First-principles data

## CdCr2S3 (space group Cc)
r²SCAN results
density ρ: 3.91 g/cc
formation energy with respect to competing phases: 188 meV atom⁻¹
cohesive energy per atom: 3.52 eV per atom